DFT results

1. clean (110) facet of Mo, reaction ZnEt2 → C4H9Zn* + H* (by C-H scission; ZnEt2 = diethylzinc) at a full inhibitor layer of aniline (bound by aniline → C6H6N* + ½ H2; 2.6 per nm²), simulation cell cross-section 1.54 nm²: rev-vdW-DF2//r2SCAN+rVV10 (remark: not checked against measurements; the inhibitors move aside, over an unknown barrier) ΔE‡ relative to the separated reactants 1.59 eV, increase in TS energy caused by the inhibitor, relative to the uninhibited surface, each at its best site 3.00 eV, reaction energy from the separated reactants to the adsorbed products 1.19 eV
2. SiBr2I2 adsorbed on Si-terminated Mo3Si(110): rev-vdW-DF2 (remark: this method missed its lab check) E_ad (negative = bound) -2.34 eV, formation energy relative to HBr(g), SiH4(g), HI(g) and H2(g) -5.15 eV
3. aqueous deprotonation step [VF5(OH)]⁻ → [VOF5]²⁻ + H⁺: ωB97M-V/SMD//B3LYP-D4 with no outer waters and a literature proton hydration energy (remark: this method missed its lab check; the method's mean absolute error on like measurements is 4.1 log units) pKa (25 °C) -11.3, standard reaction free energy ΔG° at 25 °C -64.4 kJ mol⁻¹
4. wurtzite AlN with Ta replacing Al at the 180° domain wall on (11-20), defect in the +2 charge state, armchair inversion domain wall, 1 defect/107 Å² of wall: HSE06 on r2SCAN+rVV10 geometries (remark: not checked against measurements; uncorrected for its images' field, which can attract the wall) defect-to-DW binding energy (positive means attraction) 0.028 eV, absolute energy difference between the two domains 0.000 eV